DFT results

compound	case	functional	remark	result
H2O2* → 2 OH* over molybdenum(110) bearing 2.3 (EtCp) per nm²	lateral cell area: 1.75 nm²	r2SCAN+rVV10//rev-vdW-DF2	not checked against measurements; an adsorbed state may be short-lived	reaction energy (each species adsorbed separately) -5.69 eV
hydroxylated bixbyite In2O3 (111) bearing 3.4 bridging OH/nm²	reaction O-H* + SiCl4 → O-SiCl3* + HCl (first ligand exchange), lateral cell size 1.78 nm²	HSE06-D3(BJ)//r2SCAN+rVV10	not checked against measurements	reaction energy (from the separated reactants to the separated products) -1.20 eV; reaction energy (from the separated reactants to the adsorbed products, before desorption) -1.58 eV; desorption energy of the gaseous product 0.38 eV
normal-density SiO2 continuous random network generated by bond switching	reaction Si-O + H2 → Si-H + H-O of one molecule with one Si-O bond, a single 1.64 Å bond, picked for its low product energy, between the attacked Si (bound to 4 O) and the leaving O (bound to 2 Si, bond angle 143°)	r2SCAN+rVV10	this method missed its lab check on reaction energies; the glass is a bond-switching model	reaction energy (from the free gas and the empty glass, negative if favourable) 0.23 eV
H2* → 2 H* on Si-terminated TaSi2(10-12) with 5.2 Cl atoms per nm² preadsorbed	lateral cell area: 1.53 nm²	optB88-vdW//rev-vdW-DF2	not checked against measurements	reaction energy (each species adsorbed separately) -0.46 eV
the reaction Si2H6* → 2 SiH3* on Si-terminated NbSi2(10-12) precovered with 16.3 F per nm²	1.53 nm² cell	r2SCAN+rVV10//rev-vdW-DF2	not checked against measurements; the surface itself rearranges; it may split as it lands; the layer rearranges into a higher form than its reference, and a lower one may exist; the layer has a lower arrangement that the search missed; may include a further rebuilding of the surface	reaction energy (each species adsorbed separately) 1.07 eV
GaF3 in amorphous form	ligand transfer F* + Hacac → acac* + HF, which hands acac to a top Ga atom (originally bonded to 5 F), A = 1.39 nm² per surface cell	HSE06-D3(BJ)//r2SCAN+rVV10	not checked against measurements; one site of one small amorphous model; other bonds change too; the product has a lower form	reaction energy (from the separated reactants to the separated products) 0.11 eV; desorption energy of the gaseous product 1.15 eV
NiI2(ads) → NiI(ads) + I(ads) on Al-terminated Ni2Al3(10-11)	-	RPBE//rev-vdW-DF2	this method puts whole depositions too far uphill	reaction energy (each species adsorbed separately) -0.14 eV
the reaction CH2CC* → CH2* + C2* on Al-terminated NiAl(100)	-	RPBE//rev-vdW-DF2	not checked against measurements	reaction energy (each species adsorbed separately) 0.11 eV
the reaction Si2H6* + Br* → SiH3SiH2* + HBr* on Si/Ti-terminated C54-TiSi2(131) (axes a < b < c)	-	r2SCAN+rVV10//rev-vdW-DF2	not checked against measurements; an adsorbate has partly split	reaction energy (each species adsorbed separately) 1.00 eV
surface reaction HCOOH* → HCO* + OH* on Ir(111) precovered with 1.9 (EtCp)/nm²	lateral cell area: 1.61 nm²	r2SCAN+rVV10//rev-vdW-DF2	not checked against measurements	reaction energy (each species adsorbed separately) -0.18 eV
O-O bond scission in adsorbed O2 to give 2 O* on Rh(211) precovered by 5.6 Cl nm⁻²	lateral cell area: 1.07 nm²	r2SCAN+rVV10//rev-vdW-DF2	not checked against measurements; an adsorbed state may be short-lived; the slab's lower magnetic state isn't used	reaction energy (each species adsorbed separately) -1.99 eV
reaction Ru(PF3)* → Ru* + PF3* on Al/Ru-terminated RuAl(110)	-	r2SCAN+rVV10//rev-vdW-DF2	this method puts whole depositions too far uphill; the slab's lower magnetic state isn't used	reaction energy (each species adsorbed separately) -0.65 eV
bare AlAs(110)	reaction GaCl3(g) → GaCl2* + Cl* (dissociative adsorption; GaCl2 goes to the As atom and Cl to the Al atom) at two bonded surface atoms (bare Al and bare As), lateral cell size 1.36 nm²	rev-vdW-DF2//r2SCAN+rVV10	not checked against measurements; other bonds change too	reaction energy (from the separated reactants to the product) -2.11 eV
bare Ta(110)	reaction SiCl4 → SiCl3* + Cl* (dissociative adsorption), 1.23 nm² cell	rev-vdW-DF2//r2SCAN+rVV10	not checked against measurements; other bonds change too	reaction energy (from the separated reactants to the product) -6.49 eV
organosilicate glass (SiCOH) with CH3/Si = 1 (Si22C22O33H66 model)	reaction Si-CH3 + H2S → Si-SH + CH4 of one molecule with one Si-CH3 bond, one typical bond, r = 1.85 Å, θ(Si–C–X) = 110°/111°/112°, nearest neighbors of attacked Si: 3 O and 1 C, of leaving C: 3 H and 1 Si	PBE0-D3(BJ) on r2SCAN+rVV10 geometries	the same calculation in r2SCAN+rVV10 missed its lab check on reaction energies; the glass is a bond-switching model	reaction energy (from the free gas and the empty glass, with the by-product removed to the gas, negative if favourable) -0.73 eV
dissociation of adsorbed cyclo[CH(SiCl3)CHCHCHCH] into adsorbed Cp and adsorbed SiCl3 on Sc/Si-terminated ScSi(010), with axes c < a < b	-	RPBE//rev-vdW-DF2	not checked against measurements	reaction energy (each species adsorbed separately) -2.47 eV
Ge(100)-(2×1), with one I on each dimer atom	etch step (*Ge)2(*GeI)GeI + I(g) → (*Ge)2GeI2 + *GeI• (I• breaking the Ge-Ge dimer bond), 1.28 nm² cell	rev-vdW-DF2//r2SCAN+rVV10	not checked against measurements; a ligand bridges two atoms, which the equation doesn't show; other bonds change too; the product isn't quite the equation's; without the halogen atom's spin-orbit coupling	reaction energy (from the separated reactants to the product) -0.54 eV
bond-breaking step that turns adsorbed Hf(NH3)Br3 into adsorbed Hf(NH3)Br2 plus bromine adatom on Hf/N-terminated HfN(100)	-	optB88-vdW//rev-vdW-DF2	this method puts whole depositions too far uphill	reaction energy (each species adsorbed separately) 0.02 eV
hydroxylated α-Al2O3(0001), with 15.3 bridging OH per nm²	reaction O-H* + Al2Cl6 → O-Al2Cl5* + HCl (first ligand exchange), 1.37 nm² cell	rev-vdW-DF2//r2SCAN+rVV10	not checked against measurements	reaction energy (from the separated reactants to the separated products, at the best site found) -2.51 eV
the reaction H2O2* → OOH* + H* on Pt(111)	-	optB88-vdW//rev-vdW-DF2	not checked against measurements	reaction energy (each species adsorbed separately) 0.22 eV
unterminated a-InGaZnO4 slab	etch step (*Br)(*OH)GaBr2 → the surface without it + GaBr3(g) (GaBr3 leaving; once the site has reacted with 3 HBr), attack on the 1.93 Å bond of the Ga with pre-reaction bonds to O (1.93 Å) and Br (2.28, 2.28, 2.39 Å), in a cell of 1.16 nm²	RPBE//r2SCAN+rVV10	not checked against measurements; it's only for a move to another site; one patch of a glass that a learned potential made	reaction energy (to the adsorbed products, before desorption) -0.03 eV
the reaction SiHF2* → SiHF* + F* on Si/Ti-terminated Ti5Si3(0001)	-	r2SCAN+rVV10//rev-vdW-DF2	not checked against measurements; run without spin, with rev-vdW-DF2's change with spin added; the program warned about an electronic state	reaction energy (each species adsorbed separately) -0.82 eV
step in which adsorbed WO(OH)Cl2 and adsorbed H react to give adsorbed WOCl2 and adsorbed H2O on W(110)	-	r2SCAN+rVV10//rev-vdW-DF2	this method puts whole depositions too far uphill	reaction energy (each species adsorbed separately) 1.29 eV
reaction SiH3Cl* → SiH2Cl* + H* on Si-terminated MnP-type RhSi(011) (axes b < a < c) precovered with 12.6 Si per nm²	lateral cell area: 1.58 nm²	r2SCAN+rVV10//rev-vdW-DF2	not checked against measurements; the search may have missed a lower arrangement of the layer	reaction energy (each species adsorbed separately) -0.95 eV